Computed values

rev-vdW-DF2 predicts that Al(CH3)3 adsorbed on the Ru(10-15) surface precovered with 7.4 × 10^14 CH3/cm² (lateral cell area: 1.35 nm²) (remark: a bond is so stretched that an adsorbate may be little more than its pieces; the layer rearranges into a higher form than its reference, and a lower one may exist; an adsorbed state may be short-lived) has a net atoms-in-molecules (AIM) charge of the adsorbate of 0.54 e, a work function change upon adsorption, ΔΦ of -0.12 eV and a maximum harmonic vibrational wavenumber of the adsorbate of 3043 cm⁻¹.